First-principles data

SrCaAu2Sn2(11-20) surface (P-3m1), 4.8 Å thick film; PBEsol; theoretical electronic band gap: 0.00 eV
Zn7S3Te4 (Imm2); PBEsol0; theoretical electronic band gap: 2.15 eV
Sc3Rh4Cu(10-10) surface (R-3m), 6.4 Å thick film; r2SCAN; theoretical electronic band gap: 0.00 eV
L12 VPd3(111) surface, 6.6 Å thick film; PBEsol (remark: doubtful); theoretical electronic band gap: 0.00 eV
BaZn2Al(11-20) surface (R-3m), 4.4 Å thick film; GAM; theoretical electronic band gap: 0.00 eV
Ag7Cu2(100) surface (P-1), 4.8 Å thick film; HSE06; theoretical electronic band gap: 0.00 eV
Fe2PdAl2B2 (Cmmm); r²SCAN+rVV10; theoretical electronic band gap: 0.00 eV
laurite (RuS2); HSE06; theoretical electronic band gap: 1.75 eV; vs observed: band gap = 1.3 eV (indirect)
Rb2TeSe2 (Cmc2_1); HSE06; theoretical electronic band gap: 1.56 eV
Ir2Rh7(11-20) surface (P-31m), 9.3 Å thick film; r2SCAN; theoretical electronic band gap: 0.00 eV
SnPb4Si (Cm); HSE06; theoretical electronic band gap: 0.00 eV
Li4IrO4 (I4/m), (101) surface, 9.8 Å film; PBEsol (remark: not the ground state; doubtful: two programs disagree under PBEsol); theoretical electronic band gap: 0.36 eV
LaY2ScIn4(11-20) surface (R-3m), 13.1 Å thick film; r2SCAN; theoretical electronic band gap: 0.00 eV
In3Al2Sb5(11-20) surface (R3m), 4.5 Å thick film; r2SCAN; theoretical electronic band gap: 1.48 eV
Sc8Fe2InGa5 (I4/mmm); HSE06; theoretical electronic band gap: 0.00 eV
La3Cu2Zn (P4/mmm), (110) surface, 10.3 Å film; HSE06; theoretical electronic band gap: 0.00 eV